compound & symmetry & functional & result \\
\hline
AgCu7 & P-6m2 & r²SCAN & volume 13.5 Å³ per atom \\
Bi$_{2}$ScGa & Ama2 & GGA-PBEsol & calculated band gap 0.00 eV \\